Simulation summary

DFT-HSE06 predicts that nitrogen incorporated on the oxygen sublattice (N_{O}) in bixbyite In₂O₃ (most stable configuration of each charge state) (remark: the supercell may bias an open shell's anisotropy; not checked against measurements) has a lowest principal elastic dipole moment at charge +2 and EF = Ev (positive sign: defect expands the lattice) of 2.8 eV, a P2 (principal elastic dipole components ordered P1 ≤ P2 ≤ P3, positive = expansive), q = +2, EF = E_VBM of 8.7 eV and a P1 in the +2 charge state for EF = Ev (elastic dipole principal values ordered P1 ≥ P2 ≥ P3, positive for dilatation of the crystal) of 10.8 eV.
DFT-HSE06 gives a vanadium interstitial defect in Ge (at the lowest point of the migration energy curve) (remark: a doubtful electronic state; the same calculation in r2SCAN missed its lab check) a lowest principal elastic dipole moment at charge +1 and EF = Ev (positive sign: defect expands the lattice) of 4.6 eV, a P2 (principal elastic dipole components ordered P1 ≤ P2 ≤ P3, positive = expansive), q = +1, EF = E_VBM of 6.0 eV and a P1 in the +1 charge state for EF = Ev (elastic dipole principal values ordered P1 ≥ P2 ≥ P3, positive for dilatation of the crystal) of 6.0 eV.
DFT-r2SCAN gives Sn on Ga's site next to Zn on Ga's site in InGaZnO4 (P2/m) (with its cations ordered, in its lowest form at each charge) (remark: not checked against measurements) a P_min (q = 0), lowest principal value of the elastic dipole tensor Pij (P > 0 for expansion) of 9.6 eV, an intermediate principal elastic dipole component, charge 0 (sign convention: positive = expansive) of 11.4 eV and a largest eigenvalue of the defect force-dipole tensor at charge 0 (positive when the defect expands the lattice) of 11.5 eV.
DD-r2SCAN gives iron incorporated on the hafnium sublattice (Fe_{Hf}) in monoclinic HfO₂ (P2₁/c, No. 14) (most stable configuration of each charge state) (remark: the supercell may bias an open shell's anisotropy; not checked against measurements) a lowest principal elastic dipole moment at charge -1 and EF = Ev (positive sign: defect expands the lattice) of -7.3 eV, a P2 (principal elastic dipole components ordered P1 ≤ P2 ≤ P3, positive = expansive), q = -1, EF = E_VBM of -1.7 eV and a P1 in the -1 charge state for EF = Ev (elastic dipole principal values ordered P1 ≥ P2 ≥ P3, positive for dilatation of the crystal) of 0.5 eV.
DD-r2SCAN gives an aluminum–oxygen divacancy (V_{Al}–V_{O}) in alpha-Al₂O₃ (R3̄c, No. 167) (most stable configuration of each charge state) (remark: the supercell may bias an open shell's anisotropy; not checked against measurements) a P_min (q = 0), lowest principal value of the elastic dipole tensor Pij (P > 0 for expansion) of 2.3 eV, an intermediate principal elastic dipole component, charge 0 (sign convention: positive = expansive) of 6.5 eV and a largest eigenvalue of the defect force-dipole tensor at charge 0 (positive when the defect expands the lattice) of 10.9 eV.
DFT-r2SCAN gives copper incorporated on the silicon sublattice (Cu_{Si}) in sinoite (Si₂N₂O) (most stable configuration of each charge state) (remark: the supercell may bias an open shell's anisotropy; not checked against measurements) a lowest principal elastic dipole moment at charge -2 and EF = Ev (positive sign: defect expands the lattice) of 8.5 eV, a P2 (principal elastic dipole components ordered P1 ≤ P2 ≤ P3, positive = expansive), q = -2, EF = E_VBM of 10.9 eV and a P1 in the -2 charge state for EF = Ev (elastic dipole principal values ordered P1 ≥ P2 ≥ P3, positive for dilatation of the crystal) of 17.4 eV.
DFT-HSE06 gives hafnium incorporated on the aluminum sublattice (Hf_{Al}) in AlN (most stable configuration of each charge state) (remark: the spin is unsure; not checked against measurements) a lowest principal elastic dipole moment at charge -1 and EF = Ev (positive sign: defect expands the lattice) of 4.6 eV, a P2 (principal elastic dipole components ordered P1 ≤ P2 ≤ P3, positive = expansive), q = -1, EF = E_VBM of 21.0 eV and a P1 in the -1 charge state for EF = Ev (elastic dipole principal values ordered P1 ≥ P2 ≥ P3, positive for dilatation of the crystal) of 21.2 eV.
RPBE predicts that the silver-vacancy pair (Ag_{Co}–V_{Co}) in CaF2-type CoSi₂ (at the lowest point of the migration energy curve) (remark: not checked against measurements) has a P_min, lowest principal value of the elastic dipole tensor Pij (P > 0 for expansion) of 4.9 eV, a P2, elastic dipole tensor eigenvalue with P1 ≤ P2 ≤ P3 (positive for expansion) of 8.2 eV and a highest principal component of the elastic dipole tensor, P_max (positive for expansion of the host) of 9.2 eV.
DFT-r2SCAN predicts that a hafnium interstitial defect (Hfᵢ) in 4H-SiC (P6₃mc, No. 186) (at the lowest point of the migration energy curve) (remark: a rival form or path lies close; not checked against measurements) has a lowest principal elastic dipole moment at charge +4 and EF = Ev (positive sign: defect expands the lattice) of 2.4 eV, a P2 (principal elastic dipole components ordered P1 ≤ P2 ≤ P3, positive = expansive), q = +4, EF = E_VBM of 38.6 eV and a P1 in the +4 charge state for EF = Ev (elastic dipole principal values ordered P1 ≥ P2 ≥ P3, positive for dilatation of the crystal) of 41.9 eV.
DD-r2SCAN predicts that gold incorporated on the hafnium sublattice (Au_{Hf}) in HfZrO₄ (Pc, No. 7) (ordered phase of the alloy, minimum-energy defect configuration at each q) (remark: the supercell may bias an open shell's anisotropy; not checked against measurements) has a P_min (q = 0), lowest principal value of the elastic dipole tensor Pij (P > 0 for expansion) of -5.6 eV, an intermediate principal elastic dipole component, charge 0 (sign convention: positive = expansive) of 2.8 eV and a largest eigenvalue of the defect force-dipole tensor at charge 0 (positive when the defect expands the lattice) of 7.3 eV.
DFT-r2SCAN gives iridium incorporated on the scandium sublattice (Ir_{Sc}) in L12 Al₃Sc (remark: not checked against measurements) a P_min, lowest principal value of the elastic dipole tensor Pij (P > 0 for expansion) of -3.8 eV, a P2, elastic dipole tensor eigenvalue with P1 ≤ P2 ≤ P3 (positive for expansion) of -3.8 eV and a highest principal component of the elastic dipole tensor, P_max (positive for expansion of the host) of 2.4 eV.
DFT-HSE06 predicts that interstitial Ni in wurtzite GaN (P63mc) (in the lowest form on its migration path) (remark: a rival form or path lies close; the supercell may bias an open shell's anisotropy; not checked against measurements) has a lowest principal elastic dipole moment at charge +2 and EF = Ev (positive sign: defect expands the lattice) of 6.1 eV, a P2 (principal elastic dipole components ordered P1 ≤ P2 ≤ P3, positive = expansive), q = +2, EF = E_VBM of 15.5 eV and a P1 in the +2 charge state for EF = Ev (elastic dipole principal values ordered P1 ≥ P2 ≥ P3, positive for dilatation of the crystal) of 15.5 eV.
DFT-HSE06 gives S on O's site next to a vacancy of O in α-quartz SiO2 (P3221) (in the lowest form on its migration path) (remark: a rival form or path lies close; not checked against measurements) a P_min (q = 0), lowest principal value of the elastic dipole tensor Pij (P > 0 for expansion) of -8.1 eV, an intermediate principal elastic dipole component, charge 0 (sign convention: positive = expansive) of 1.4 eV and a largest eigenvalue of the defect force-dipole tensor at charge 0 (positive when the defect expands the lattice) of 11.3 eV.
DFT-r2SCAN predicts that copper incorporated on the yttrium sublattice (Cu_{Y}) in cubic Y₂O₃ (most stable configuration of each charge state) (remark: the supercell may bias an open shell's anisotropy; not checked against measurements) has a lowest principal elastic dipole moment at charge -1 and EF = Ev (positive sign: defect expands the lattice) of -7.9 eV, a P2 (principal elastic dipole components ordered P1 ≤ P2 ≤ P3, positive = expansive), q = -1, EF = E_VBM of -1.9 eV and a P1 in the -1 charge state for EF = Ev (elastic dipole principal values ordered P1 ≥ P2 ≥ P3, positive for dilatation of the crystal) of 1.2 eV.
RPBE gives a tungsten-vacancy complex (W_{Ta}–V_{Ta}) in Ta (Im3̄m, No. 229) (at the lowest point of the migration energy curve) (remark: the same calculation in PBEsol missed its lab check) a P_min, lowest principal value of the elastic dipole tensor Pij (P > 0 for expansion) of -13.0 eV, a P2, elastic dipole tensor eigenvalue with P1 ≤ P2 ≤ P3 (positive for expansion) of -12.2 eV and a highest principal component of the elastic dipole tensor, P_max (positive for expansion of the host) of -12.2 eV.
DFT-HSE06 gives technetium replacing gallium in β-Ga2O3 (ground-state structure at each charge state q) (remark: the supercell may bias an open shell's anisotropy; not checked against measurements) a P_min (q = 0), lowest principal value of the elastic dipole tensor Pij (P > 0 for expansion) of 3.6 eV, an intermediate principal elastic dipole component, charge 0 (sign convention: positive = expansive) of 4.9 eV and a largest eigenvalue of the defect force-dipole tensor at charge 0 (positive when the defect expands the lattice) of 7.5 eV.
DD-r2SCAN gives the gallium-carbon pair (Ga_{Si}–Cᵢ) in Si (most stable configuration of each charge state) a lowest principal elastic dipole moment at charge -1 and EF = Ev (positive sign: defect expands the lattice) of -6.0 eV, a P2 (principal elastic dipole components ordered P1 ≤ P2 ≤ P3, positive = expansive), q = -1, EF = E_VBM of 6.5 eV and a P1 in the -1 charge state for EF = Ev (elastic dipole principal values ordered P1 ≥ P2 ≥ P3, positive for dilatation of the crystal) of 17.9 eV.
DFT-PBEsol predicts that interstitial Hf in monoclinic ZrO2 (P21/c) (in the lowest form on its migration path) (remark: a rival form or path lies close; not checked against measurements) has a lowest principal elastic dipole moment at charge +4 and EF = Ev (positive sign: defect expands the lattice) of 10.6 eV, a P2 (principal elastic dipole components ordered P1 ≤ P2 ≤ P3, positive = expansive), q = +4, EF = E_VBM of 22.4 eV and a P1 in the +4 charge state for EF = Ev (elastic dipole principal values ordered P1 ≥ P2 ≥ P3, positive for dilatation of the crystal) of 31.1 eV.
DFT-r2SCAN predicts that C on O's site in MgO (Fm-3m) (in its lowest form at each charge) (remark: the supercell may bias an open shell's anisotropy; not checked against measurements) has a P_min (q = 0), lowest principal value of the elastic dipole tensor Pij (P > 0 for expansion) of 4.7 eV, an intermediate principal elastic dipole component, charge 0 (sign convention: positive = expansive) of 4.7 eV and a largest eigenvalue of the defect force-dipole tensor at charge 0 (positive when the defect expands the lattice) of 11.9 eV.
DFT-HSE06 predicts that the silicon-oxygen pair (Si_{La}–Oᵢ) in hexagonal La₂O₃ (P3̄m1, No. 164) (most stable configuration of each charge state) (remark: not checked against measurements) has a lowest principal elastic dipole moment at charge -1 and EF = Ev (positive sign: defect expands the lattice) of -0.6 eV, a P2 (principal elastic dipole components ordered P1 ≤ P2 ≤ P3, positive = expansive), q = -1, EF = E_VBM of 4.0 eV and a P1 in the -1 charge state for EF = Ev (elastic dipole principal values ordered P1 ≥ P2 ≥ P3, positive for dilatation of the crystal) of 10.3 eV.
DD-r2SCAN predicts that zinc incorporated on the hafnium sublattice (Zn_{Hf}) in zircon-type HfSiO₄ (most stable configuration of each charge state) (remark: not checked against measurements) has a P_min (q = 0), lowest principal value of the elastic dipole tensor Pij (P > 0 for expansion) of -3.9 eV, an intermediate principal elastic dipole component, charge 0 (sign convention: positive = expansive) of 4.9 eV and a largest eigenvalue of the defect force-dipole tensor at charge 0 (positive when the defect expands the lattice) of 10.8 eV.